First-principles data

BaSr2MoSe6 (I4/mcm) by r2SCAN (remark: the magnetic order is undecided) -> largest atomic moment 1.27 μB, magnetisation 0.00 T